Simulation summary

Formula & Symmetry & Theory & Enthalpy of formation [eV per atom] & experiment \\
\hline
Rb3Hf3Ge3TaO16 & R3m & r2SCANh & -2.7 & - \\
ilmenite-type TiSnO3 & R-3 & HSE06+D3 & -2.4 & - \\
OsCo2Ge4 & I4_122 & r2SCAN & 0.0 & - \\
wurtzite InSb & - & r2SCAN+rVV10 & -0.2 & InSb (F-43m): formation enthalpy = -30.5 kJ/mol, or -0.158 eV/atom (298.15 K) \\
wurtzite GaAs & P6_3mc & r2SCANh & -0.5 & GaAs (F-43m): formation enthalpy = -17 kcal/mol (298 K) \\
Al3Li5B2Te10 & I-42d & B3LYP & -0.7 & - \\
Al3Be4Si5C7N3 & R3m & r2SCAN+rVV10 & -0.6 & - \\
Ni6FeMn3 & Pm & r2SCAN & -0.2 & - \\
rhombohedral BS & - & r2SCAN & -0.5 & - \\
YCs3Sb2 & Ibam & r2SCAN & -0.8 & - \\
ZnBi3PbLi3Cl16 & P-4 & r2SCAN+rVV10 & -1.5 & - \\
Pt3Re & R-3m & r2SCAN & -0.1 & - \\
Ag3In8Ga & P422 & r2SCAN & 0.0 & - \\
CuPO3 & P212121 & r2SCAN & -1.7 & - \\
AlBe2F7 & R-3 & r2SCAN & -3.6 & - \\
Ag5Mg5Sb & P3m1 & r2SCAN+rVV10 & -0.2 & - \\
Al2BeC2 & I-42d & r2SCAN & -0.2 & - \\
Li2GaGeO3N & P21 & HSE06 & -1.7 & - \\
K2Mn2VO8As & R3 & r2SCAN+U & -2.1 & - \\
ordered Mg0.25Zn0.75O & P3m1 & r2SCAN & -1.9 & - \\
ζ-V2O5 & - & r2SCAN+U & -2.3 & V2O5 (Pmmn): formation enthalpy = -1552 kJ/mol (298 K) \\
Mg3P2 & P-3m1 & r2SCANh & -0.8 & Mg3P2 (Ia-3): formation enthalpy = -464.6 kJ/mol (298 K, relative to white phosphorus) \\
Hf2Pb3S7 & Pnma & r2SCAN+rVV10 & -1.2 & - \\
AlSiAs & Pmn2_1 & r2SCAN & -0.4 & - \\